Simulation summary

[BEEF-vdW] trigonal HfSnPtSe6 in P312, #149: electron band mass = 0.81 mₑ
[DFT-r2SCAN] tetragonal HfTi2Ag3 in P4/mmm, #123, in the HfTi2Zn3 lattice: magnetic moment = 0.50 μB per atom
[r2SCAN+D3(BJ)] tetragonal MgAl2Se4 in I-42m, #121, under biaxial strain of +3% in the (001) plane (remark: without LO-TO splitting): top zone-centre optical mode = 400 cm^-1
[DFT-r2SCAN] double perovskite LiLa2NbO6, under +1.5% shear between [001] and [010] (remark: without LO-TO splitting): top zone-centre optical mode = 717 cm^-1
[DFT-HSE06] tetragonal Ba2AuO4 in I4/mmm, #139 (remark: without LO-TO splitting): top zone-centre optical mode = 554 cm^-1
[AFQMC] tetragonal NaCuC2 in P4/mmm, #123: cohesion energy = 4.701 eV per atom
[HISS] calcium metagermanate perovskite in Pnma, #62, +1% uniaxial deformation along [001]: theoretical band gap = 4.79 eV
[DFT-HSE06] orthorhombic CaAgGa2Si in Imm2, #44: mean density of states in a window of roughly ±0.2 eV centred on EF = 0.175 states/eV per atom
[WC] monoclinic Ga2B2NAs3 in Cm, #8: mean density of states in a window of roughly ±0.2 eV centred on EF = 0.089 states/eV per atom
[DFT-r2SCAN] InVO4 in I41/a: formation enthalpy = -2.23 eV per atom
[HISS] hexagonal Sc2CAs in P63/mmc, #194: mean density of states in a window of roughly ±0.2 eV centred on EF = 0.188 states/eV per atom
[GW (G0W0@r2SCAN)] orthorhombic AgRhSnS4 in Imma, #74: theoretical smallest direct gap = 1.751 eV
[PET-OMat-S (machine-learned potential)] Ca4SeTe3 in R3m (remark: without LO-TO splitting): top zone-centre optical mode = 226 cm^-1
[DFT-PBEsol] Ag2CuIn in Pmmm: crystallographic density Dx = 9.960 g cm⁻³, average nearest-neighbor distance ⟨dNN⟩ = 2.821 Å, lattice parameter along the a axis = 3.916 Å, b-axis lattice constant = 4.063 Å, c = 4.130 Å, average nearest-neighbor distance at the 12-coordinate In site = 2.855 Å
[DFT-PBEsol] Sr3Ga2Se6 in I4/mmm: average volume per atom = 26.8 A^3/atom
[DFT-r2SCAN] hexagonal Ti3Si5 in P-62m, #189: average volume per atom = 14.2 A^3/atom